DFT results

SrRh2B2N (I4/mmm), point defect K_Sr, 1 in 5; r2SCAN+D3(BJ)-ATM; substitutional energy 2.50 eV
NaMg2AlSe4(100) slab (I-42m), 6.3 Å film; HSE06; γ_surf 0.58 J/m2
Sc5PtAu4 (P4/mmm), point defect Mg_Sc (site 2 of 3), 1 in 20; r2SCAN+SOC (remark: doubtful: it includes the strain energy of another functional's geometry); substitutional energy 0.40 eV
ScRh2Pt (P4/mmm), point defect Zr_Sc, 1 in 8; r²SCAN; substitutional energy -0.28 eV
Ca3Ag4Al7 (P-1), point defect Vac_Ag⁰ (9-fold site), 28-atom cell; PBEsol; D(E) averaged from about 0.4 eV below to about 0.4 eV above EF 0.389 states/eV per atom
Rb4Ag2As2SeS7 (P1), close pair; PET-OMat-S (machine-learned potential); pair interaction energy E_int (negative values indicate attraction) -0.014 eV
Ti3Ni5 (P4/mmm); SevenNet-l3i5 (machine-learned potential); elastic tensor component C44 44.35 GPa; Poisson's ratio (Hill) 0.391
ordered AlP0.2Sb0.8 (I-4), point defect Vac_Sb⁰, 40-atom cell; r²SCAN; calculated largest spacing between adjacent energy levels near the Fermi level 0.477 eV
Ta3Mo (Pmma), point defect Vac_Ta⁰ (site 1 of 3), 32-atom cell; r²SCAN; D(E) averaged from about 0.4 eV below to about 0.4 eV above EF 1.007 states/eV per atom
NbNi (P4/mmm); HSE06; D(E) averaged from about 0.2 eV below to about 0.2 eV above EF 0.715 states/eV per atom; avg. Fermi velocity vF 5.689 10⁵ m/s
ordered Zn0.5Cd0.5O (Cm); r²SCAN; mass per unit volume 6.293 g/cm³; average nearest-neighbour interatomic distance 2.021 Å; a-axis length 5.951 Å; lattice parameter b 10.29 Å; lattice parameter c 5.425 Å; β angle of the conventional unit cell 90.01 degrees
Rb2IBrF2 (Cmcm); r²SCAN; harmonic average of the effective mass of holes over crystal directions 1.652 m0; formation energy referenced to the I4/mmm phases of RbIF and RbBrF -16.42 meV atom⁻¹
HfTaSe3Te (P3m1), point defect Ta_Hf⁰, 24-atom cell; r2SCAN+D3(BJ); average displacement of first-nearest-neighbor atoms away from the defect site -0.043 Å; maximum host-atom displacement 0.046 Å
Zr3GeO8 (I-42m), Fe substituting for Ge, 1 in 4; GAM (remark: doubtful: it includes the strain energy of another functional's geometry); substitutional energy 2.93 eV
Zn2BiVO6 (P-1), point defect Cd_Bi, 1 in 4; r²SCAN; substitutional energy 2.25 eV
RuCo3Ni3 (R3m); SevenNet-0 (machine-learned potential); bulk modulus B0 229 GPa
KAgRuF6 (P312), point defect He_i⁰, 27-atom cell; r2SCANh; net magnetic moment of the simulation cell (spin only) 6 μ_B
Ti2Co8CuNi (P-4m2); PBEsol+DMFT; calculated bandgap energy 0.00 eV
BaCaPb(101) slab (P4/nmm), 4.4 Å film; PBEsol; ionisation energy 2.45 eV
alpha-lithium oxide, point defect Re_Li, 1 in 32; LDA (remark: doubtful: it includes the strain energy of another functional's geometry); substitutional energy 9.49 eV
Ti5CrRh4 (P4/mmm); MACE-MPA-0 (machine-learned potential); lowest Γ-point phonon frequency excluding acoustic modes (imaginary reported as negative) 48.06 cm⁻¹
Hf2RuRh (Fm-3m), (110) surface, 6.8 Å film; MACE-MPA-0 (machine-learned potential); γ_surf 1.71 J/m2
Hf3Mo2Pd (Cmmm), point defect Mo_Pd⁰, 24-atom cell; HSE06; D(E) averaged from about 0.4 eV below to about 0.4 eV above EF 0.889 states/eV per atom
Zr6VSb2 (P31m), point defect In_Sb, 1 in 6; PBEsol+DMFT; largest local d moment surviving at long times in the paramagnet 0.256 μ_B; largest instantaneous d-electron local moment 1.925 μ_B